Ag2Co3P4O14 (space group P-1, no. 2) was studied in r²SCAN+U, where its electrons per atom (filled shells, O 2p) equals 5.1 and its band centre from the valence band top (filled shells, O 2p) equals -3.97 eV.
Within r²SCAN+rVV10, Ag4IBrCl2 (space group I-4, no. 82) is found to have an electrons per atom (filled shells, Cl 3p) of 5.6 and a band centre from the valence band top (filled shells, Cl 3p) of -3.56 eV.
Ir2CeB2C (space group I4/mmm, no. 139) was studied in DFT (r2SCAN), where its electrons per atom (filled shells, Ce 5d) equals 2.0, its band centre from the Fermi level (filled shells, Ce 5d) equals -3.39 eV, its electrons per atom (filled shells, Ce 4f) equals 1.0, its band centre from the Fermi level (filled shells, Ce 4f) equals -0.92 eV, its electrons per atom (filled shells, Ir 5d) equals 7.8 and its band centre from the Fermi level (filled shells, Ir 5d) equals -3.21 eV.
Within DFT (r2SCAN), Au3AgMg4Sr2 (space group P-4m2, no. 115) is found to have an electrons per atom (filled shells, Ag 4d) of 9.9, a band centre from the Fermi level (filled shells, Ag 4d) of -5.38 eV, an electrons per atom (filled shells, Au 5d) of 9.9 and a band centre from the Fermi level (filled shells, Au 5d) of -4.89 eV.
Fe3Nb (space group P63/mmc, no. 194) was studied in DFT (r2SCAN), where its electrons per atom (filled shells, Nb 4d) equals 4.3, its band centre from the Fermi level (filled shells, Nb 4d) equals -2.64 eV, its electrons per atom (filled shells, Fe 3d) equals 6.8 and its band centre from the Fermi level (filled shells, Fe 3d) equals -2.71 eV.
Within r²SCAN+U, NiMgKAtO6 (space group P312, no. 149) is found to have an electrons per atom (filled shells, K 3p) of 6.0, a band centre from the valence band top (filled shells, K 3p) of -11.67 eV, an electrons per atom (filled shells, Ni 3d) of 8.2, a band centre from the valence band top (filled shells, Ni 3d) of -2.36 eV, an electrons per atom (filled shells, At 6p) of 1.6 and a band centre from the valence band top (filled shells, At 6p) of -5.67 eV.
Within DFT (r2SCAN), ZnIrNb2 (space group Pmmm, no. 47) is found to have an electrons per atom (filled shells, Nb 4d) of 4.4, a band centre from the Fermi level (filled shells, Nb 4d) of -2.36 eV, an electrons per atom (filled shells, Ir 5d) of 7.9, a band centre from the Fermi level (filled shells, Ir 5d) of -3.27 eV, an electrons per atom (filled shells, Zn 3d) of 9.9 and a band centre from the Fermi level (filled shells, Zn 3d) of -7.34 eV.
Within DFT (r2SCAN), VGeAs (space group P4/nmm, no. 129) is found to have an electrons per atom (filled shells, V 3d) of 4.1, a band centre from the Fermi level (filled shells, V 3d) of -2.02 eV, an electrons per atom (filled shells, Ge 4s) of 1.3, a band centre from the Fermi level (filled shells, Ge 4s) of -9.65 eV, an electrons per atom (filled shells, Ge 4p) of 2.8 and an electrons per atom (filled shells, As 4s) of 1.7.
Within DFT (r2SCAN), CuHfGe (space group Pnma, no. 62) is found to have an electrons per atom (filled shells, Ge 4p) of 3.3 and a band centre from the Fermi level (filled shells, Ge 4p) of -3.80 eV.
Within DFT (r2SCAN), Al3Ni2Ce (space group P6/mmm, no. 191) is found to have an electrons per atom (filled shells, Ce 5d) of 2.6, a band centre from the Fermi level (filled shells, Ce 5d) of -2.23 eV, an electrons per atom (filled shells, Ce 4f) of 1.0, a band centre from the Fermi level (filled shells, Ce 4f) of -0.54 eV, an electrons per atom (filled shells, Ni 3d) of 8.9 and a band centre from the Fermi level (filled shells, Ni 3d) of -1.92 eV.
AuV3 (space group Cmmm, no. 65) was studied in DFT (r2SCAN), where its electrons per atom (filled shells, V 3d) equals 3.9, its band centre from the Fermi level (filled shells, V 3d) equals -1.56 eV, its electrons per atom (filled shells, Au 5d) equals 9.6 and its band centre from the Fermi level (filled shells, Au 5d) equals -5.37 eV.
Within DFT (r2SCAN), Ga3PdLa2Ge4 (space group P-4m2, no. 115) is found to have an electrons per atom (filled shells, Ge 4p) of 2.7 and a band centre from the Fermi level (filled shells, Ge 4p) of -3.56 eV.
AuCu3-type Tl3Y was studied in DFT (r2SCAN), where its electrons per atom (filled shells, Y 4d) equals 2.1, its band centre from the Fermi level (filled shells, Y 4d) equals -2.08 eV, its electrons per atom (filled shells, Tl 6s) equals 1.4, its band centre from the Fermi level (filled shells, Tl 6s) equals -6.30 eV, its electrons per atom (filled shells, Tl 6p) equals 1.8 and its band centre from the Fermi level (filled shells, Tl 6p) equals -2.87 eV.
Within DFT (r2SCAN), Pd9Ti2Mg (space group P4/mmm, no. 123) is found to have an electrons per atom (filled shells, Ti 3d) of 2.6, a band centre from the Fermi level (filled shells, Ti 3d) of -2.51 eV, an electrons per atom (filled shells, Pd 4d) of 9.3 and a band centre from the Fermi level (filled shells, Pd 4d) of -2.92 eV.
Within r²SCAN+rVV10, C6H15ClN2O (space group P21, no. 4) is found to have an electrons per atom (filled shells, C 2p) of 2.8, a band centre from the valence band top (filled shells, C 2p) of -4.24 eV, an electrons per atom (filled shells, H 1s) of 0.6, a band centre from the valence band top (filled shells, H 1s) of -4.98 eV, an electrons per atom (filled shells, O 2p) of 4.7 and a band centre from the valence band top (filled shells, O 2p) of -2.85 eV.
InRh2CoB (space group P4/mmm, no. 123) was studied in DFT (r2SCAN), where its electrons per atom (filled shells, Co 3d) equals 7.7, its band centre from the Fermi level (filled shells, Co 3d) equals -2.34 eV, its electrons per atom (filled shells, Rh 4d) equals 8.3, its band centre from the Fermi level (filled shells, Rh 4d) equals -2.96 eV, its electrons per atom (filled shells, In 5s) equals 1.1 and its band centre from the Fermi level (filled shells, In 5s) equals -6.64 eV.